Computed values

* Sc2O2Se [P-3m1], uniaxial [0001] strain of -2%: HSE06 hybrid DFT calculated smallest direct gap 3.056 eV, energy relative to the unstrained cell 3.719 meV/atom, uniaxial stress, positive in tension -4.028 GPa
* Sr2Au3Pb [R-3m]: r2SCAN+rVV10 volume 24 Å³ per atom
* Pb2SeTe [R-3m], under biaxial strain of -3% in the (0001) plane: r2SCAN meta-GGA lattice constant a 4.360 Å, lattice constant c 45.37 Å, density 8.285 g/cm³, mean distance to the nearest neighbour 3.130 Å, shortest distance from Te to its first shell of neighbours 3.216 Å, longest distance from Te to its first shell of neighbours 3.219 Å
* FrCdCl3 [Pm-3m], +0.75% [110]/[001] shear strain: PBEsol+D3(BJ)+SOC calculated band gap 1.7 eV
* Cu2CdSnTe2S2 [Fmm2]: r2SCAN+D3(BJ) volume 25 Å³ per atom
* MnFe2Co3 [P4/mmm], under biaxial strain of +1.2% in the (110) plane: DFT (PBEsol) volume 11 Å³ per atom
* InWN3 [R3c], lattice fixed to that of YWN3: r2SCAN meta-GGA calculated smallest direct gap 2.106 eV
* BaSrCaAs2 [Cmc21]: r2SCAN meta-GGA calculated band gap 1.4 eV
* La4SnGe3 [Cm], -1% biaxial strain in the (010) plane: HSE06 hybrid DFT density of states within about 0.2 eV of the Fermi level 0.614 states/eV per atom, energy relative to the unstrained cell 2.741 meV/atom, mean in-plane stress, positive in tension -1.522 GPa
* In3AlAs2Sb2 [Pmm2]: r2SCAN meta-GGA lattice constant a 4.395 Å, lattice constant b 4.418 Å, lattice constant c 12.44 Å, density 5.258 g/cm³, mean distance to the nearest neighbour 2.665 Å, shortest distance from Sb to its first shell of neighbours 2.668 Å
* Ba2Cu2Cd2S5 [C2/m]: DFT-LDA hole mass (harmonic mean over directions) 0.555 m_e
* InSbSSe2 [P3m1], +1.5% [11-20]/[1-100] shear strain: r2SCAN+D3(BJ) mean distance to the nearest neighbour 2.708 Å, shortest distance from In to its first shell of neighbours 2.645 Å, longest distance from In to its first shell of neighbours 2.882 Å